According to rev-vdW-DF2, the band of the antisymmetric Si-O stretch of O bonded to two Si (the lower in wavenumber of 2 such; one mode per cell) at the reacting site after the step O-H* + O-SiH3* → (O)2SiH2* + H2 (earlier: SiH3(NiPr2) binds at O-H and loses NiPr2 as HNiPr2) on amorphous SiO2 with 4.1 OH per nm² (1.5 nm² cell) (remark: one small patch, and a learned potential made the glass; the product may have lower forms) has a mean length of the stretching bonds of 1.650 Å.

According to r2SCAN+rVV10, the band of the symmetric C-O stretch of O bonded to C and Hf (mixed with the C-C stretch of C bonded to C and two O; skeletal bend at C bonded to C and two O; one mode per cell) at the reacting site after the step OH* + CF3COOH → O2CCF3* + H2O on hydroxylated monoclinic HfO2(-111), with 2.3 terminal OH and 2.3 bridging OH per nm² (1.3 nm² cell) (remark: the product may have lower forms) has a mean length of the stretching bonds of 1.259 Å, a Cartesian force constant between the bond's two atoms (along the bond) of 45.4 eV/Å² and a share of the named motion in the band of 43 %.

At the PBEsol level, the band of the symmetric C-H stretch of CH3 bonded to N (3 modes per cell) at the reacting site after the step Si-H* + Hf(NEtMe)4 → Si-Hf(NEtMe)3* + HNEtMe on Si(111) with a full monolayer of H in on-top sites (1.2 nm² supercell) (remark: the product may have lower forms) shows a mean length of the stretching bonds of 1.112 Å.

According to rev-vdW-DF2, the band of the Si-N stretch of NH2 bonded to Hf and Si (mixed with the motion of the slab's own bonds; 4 modes per cell) at the reacting site after the step N-H* + Hf(OMe)4 → N-Hf(OMe)3* + MeOH on β-Si3N4(0001) with 6.0 NH2 and 6.0 NH per nm² (1.5 nm² cell) (remark: the product may have lower forms) has a mean length of the stretching bonds of 1.761 Å.

At the r2SCAN+rVV10 level, the band of the O-H stretch of OH bonded to two Al (the highest in wavenumber of 3 such; one mode per cell) on a-Al2O3 terminated by OH at an areal density of 7.2 nm⁻² (1.1 nm² supercell) (remark: one small patch, and a learned potential made the glass) shows a mean length of the stretching bonds of 0.957 Å and a Cartesian force constant between the bond's two atoms (along the bond) of 51.2 eV/Å².

According to rev-vdW-DF2, the band of the Ge-P stretch of PH2 bonded to Ge (mixed with the motion of the slab's own bonds; one mode per cell) at the reacting site after the step PH3(g) → PH2* + H* (at two bonded surface atoms (bare Ge and bare Ge)) on H/Ge(110) (H-capped everywhere but the reacting site) (1.4 nm² supercell) (remark: the product may have lower forms) has a mean length of the stretching bonds of 2.365 Å.